Within DFT (PBEsol), MnFe7B4 [Cmm2] is found to have a net magnetization of 1.0 μB per atom.